DFT results

Sn3PbTe4 [Pm-3m] / rVV10+SOC / mixing enthalpy with respect to Fm-3m PbTe and Fm-3m SnTe 1.461 meV per atom